crystal, space group, method, Debye temperature ΘD from the average sound velocity [K]
monoclinic AgCuSnTe3, "P21/m, monoclinic", PBEsol, 180.9
monoclinic CdGe2O6Zn, "C2/c, monoclinic", PBEsol, 366.6
B2 MoW, Pm-3m, EAM (force field), 405.5
KRhTe2, P-3m1, PBEsol, 226.0
tetragonal AgPdSr2, "P4/mmm, tetragonal", PBEsol, 195.7
LaCuIn2, Cmcm, PBEsol, 210.6
trigonal Ag2Cr2Se6Ti, "P-31m, trigonal", PBEsol, 214.9
AgAlSiTeSe3, P1, r2SCAN, 223.2
W3Mo2Ge2Si8, C2/m, PBEsol, 625.0
monoclinic CoNb3Sb, "P21/m, monoclinic", PET-OMat-S (machine-learned potential), 324.9
monoclinic O5SrZn4, "C2/m, monoclinic", rigid-ion Morse (force field), 476.6
orthorhombic AsGeMgP, "I212121, orthorhombic", r2SCAN, 348.7
monoclinic GeMg2O8Si2, "C2/m, monoclinic", SevenNet-l3i5 (machine-learned potential), 656.4
tetragonal BrClO8Sb4Y2, "I4/mmm, tetragonal", PBEsol, 373.1
ZrIrSi, Pnma, r2SCAN, 438.7
monoclinic CoFeNi3Pt3, "C2/m, monoclinic", MACE-MPA-0 (machine-learned potential), 375.0
monoclinic Al4CoPt2, "P2/m, monoclinic", PET-OMat-S (machine-learned potential), 408.4
Pt4CuGa, C2/m, PBEsol, 282.1
monoclinic Mg6SSe2Te3, "C2/m, monoclinic", HSE06, 337.3
monoclinic Al2InP3, "Cc, monoclinic", GFN1-xTB (tight binding), 374.8
Rb3As2, C2/c, PBEsol, 139.0
orthorhombic Co2Fe3Ni4Ru5, "Amm2, orthorhombic", PET-OMat-S (machine-learned potential), 471.6
monoclinic CaRb2S3SeZn2, "Cm, monoclinic", HSE06, 243.0
Ni2MnFe, C2, SevenNet-0 (machine-learned potential), 360.5